Simulation summary

crystal & space group & theory & remark & formation energy [eV per atom] \\
\hline
tetragonal AuZn₂Al & I4̄m2, tetragonal & r2SCAN+SOC & - & -0.12 \\
Hg4Se3Te & Cm & BEEF-vdW & - & -0.06 \\
rhombohedral Mg₂BiN & R3̄m, rhombohedral & DFT (PBEsol) & - & -0.57 \\
tetragonal CaZnO₂ & P4̄m2, tetragonal & r2SCAN-L & - & -2.22 \\
rhombohedral YZrFeAl₃ & R3m, rhombohedral & hybrid DFT (HSE06) & doubtful & -0.44 \\
tetragonal ordered AlP₀.₂₅As₀.₅Sb₀.₂₅ & P4̄m2, tetragonal & DFT (LDA) & - & -0.39 \\
monoclinic TiTaC & P2₁/m, monoclinic & DFT (PBEsol) & - & -0.66 \\
orthorhombic Y₃Au₂ & Cmmm, orthorhombic & hybrid DFT (HSE06) & - & -0.68 \\
trigonal TiPt₃S₈ & P3̄m1, trigonal & rVV10 & - & -0.70 \\
Ag3VTe4 & P-43m & PET-OMAD-S (machine-learned potential) & - & -0.08 \\
hexagonal KBrF₂ & P6₃/mmc, hexagonal & hybrid DFT (HSE06) & - & -1.81 \\
orthorhombic WTaGeSi₃ & Amm2, orthorhombic & DFT (PBEsol) & - & -0.38 \\